formula	space group	method	result
V3Cu5KO13	P-1, #2	r²SCAN	spacing between the uppermost valence band and the next one of like spin 0.01 eV
Sr2MnMoN4	Pmmn	r²SCAN	spacing between the uppermost valence band and the next one of like spin 0.49 eV
Li3FeV(P2O7)2	P1	r2SCAN+U	spacing between the uppermost valence band and the next one of like spin 2.07 eV; energy spacing ΔE between the α- and β-spin valence-band tops 0.50 eV
SnCuLiO4	C2/m, #12	r²SCAN	spacing between the uppermost valence band and the next one of like spin 0.01 eV